First-principles data

With HSE06 on r²SCAN geometries, we obtain for a Ga atom (bonded to 4 O; 2.68 Å from the defect) at an O vacancy with two H 2.7 and 4.2 Å away (charge +2; as one H on metal and a hydroxyl; the missing O was bonded to 3 Ga; the metals nearest to the vacant site are Ga at 2.0 Å, Ga at 2.1 Å, Ga at 2.4 Å, Ga at 2.8 Å and Ga at 3.4 Å) in amorphous gallium zinc oxide with an atomic Ga:Zn ratio of 5:1 (remark: such values missed their lab check; a learned potential made the glass) a NQCC C_Q for Ga-71 of 16.6 MHz.
With DFT (r2SCAN), we obtain for a Ga atom (bonded to 4 O; 3.85 Å from the defect) at an O vacancy (charge 0; the missing O was bonded to 1 In and 2 Ga; nearest metals Ga at 1.3 Å, Ga at 1.8 Å, In at 2.4 Å, Ga at 3.3 Å and Ga at 3.6 Å) in amorphous In-Ga oxide (In:Ga = 1:5) (remark: such values missed their lab check; a learned potential made the glass) a NQCC C_Q for Ga-71 of -16.9 MHz and a quadrupolar asymmetry of 0.40.
With HSE06 on r²SCAN geometries, we obtain for a Ga atom (bonded to 4 O; 3.61 Å from the defect) at an O vacancy (charge 0; the missing O was bonded to 1 In and 3 Ga; nearest metals Ga at 1.5 Å, Ga at 2.0 Å, Ga at 2.4 Å, In at 2.5 Å and Ga at 3.2 Å) in amorphous In-Ga-Zn oxide (In:Ga:Zn = 1:4:1) (remark: such values missed their lab check; a learned potential made the glass) a NQCC C_Q for Ga-71 of 28.6 MHz.
With HSE06 on r²SCAN geometries, we obtain for a Ga atom (bonded to 4 O at 1.79 to 1.92 Å) in amorphous Ga2O3 (a-Ga2O3) (undefected host, quenched structure no. 7) (remark: such values missed their lab check; a learned potential made the glass) a NQCC C_Q for Ga-71 of -19.9 MHz.
Calculations on a Ga atom (bonded to 4 O; 3.67 Å from the defect) at an O vacancy (charge +2; the missing O was bonded to 2 In and 2 Ga; nearest metals Ga at 2.4 Å, In at 2.5 Å, Ga at 2.6 Å, In at 2.9 Å and In at 3.6 Å) in a-In–Ga–Zn–O with cation ratio In:Ga:Zn = 2:3:1 with HSE06 on r²SCAN geometries (remark: such values missed their lab check; a learned potential made the glass) yield a NQCC C_Q for Ga-71 of 15.8 MHz.
With LAK on r²SCAN geometries, we obtain for a Ga atom (bonded to 4 O; 3.56 Å from the defect) at an O vacancy holding one H (charge -1; as H on metal; the missing O was bonded to 2 Ga and 1 Zn; nearest metals Ga at 1.7 Å, Ga at 2.0 Å, Zn at 2.2 Å, Ga at 3.6 Å and Ga at 3.6 Å) in amorphous gallium zinc oxide with an atomic Ga:Zn ratio of 1:1 (remark: such values missed their lab check; a learned potential made the glass; metals trap two of the electrons) a NQCC C_Q for Ga-71 of -11.7 MHz.
Calculations on a Ga atom (bonded to 4 O; 3.30 Å from the defect) at interstitial H (charge -1; as H on metal; nearest metals Zn at 1.6 Å, Zn at 1.7 Å, Zn at 2.8 Å, Zn at 3.1 Å and Zn at 3.2 Å) in amorphous gallium zinc oxide with an atomic Ga:Zn ratio of 1:5 with LAK on r²SCAN geometries (remark: such values missed their lab check; a learned potential made the glass; usually not the lowest form at this charge; includes a lasting rearrangement of the glass) yield a NQCC C_Q for Ga-71 of 12.4 MHz.
With HSE06 on r²SCAN geometries, we obtain for a Ga atom (bonded to 4 O; 3.59 Å from the defect) at an O vacancy holding two H (charge +2; as one H on metal and a hydroxyl; the missing O was bonded to 2 Ga and 1 Zn; nearest metals Ga at 1.8 Å, Ga at 1.9 Å, Zn at 3.2 Å, Ga at 3.4 Å and Ga at 3.5 Å) in amorphous gallium zinc oxide with an atomic Ga:Zn ratio of 2:1 (remark: such values missed their lab check; a learned potential made the glass) a NQCC C_Q for Ga-71 of 5.9 MHz.
With DFT (r2SCAN), we obtain for a Ga atom (bonded to 5 O at 1.90 to 2.18 Å) (the lower in coupling of 2 such) in amorphous indium gallium oxide with an atomic In:Ga ratio of 1:2 (undefected host, quenched structure no. 4) (remark: such values missed their lab check; a learned potential made the glass) a NQCC C_Q for Ga-71 of -11.1 MHz and a quadrupolar asymmetry of 0.57.
With LAK on r²SCAN geometries, we obtain for a Ga atom (bonded to 4 O; 3.31 Å from the defect) at an O vacancy holding two H (charge 0; as two H on metals; the missing O was bonded to 2 In and 2 Ga; nearest metals Ga at 2.2 Å, Ga at 2.2 Å, In at 2.3 Å, In at 2.8 Å and In at 3.4 Å) in amorphous In-Ga oxide (In:Ga = 1:1) (remark: such values missed their lab check; a learned potential made the glass) a NQCC C_Q for Ga-71 of -18.9 MHz.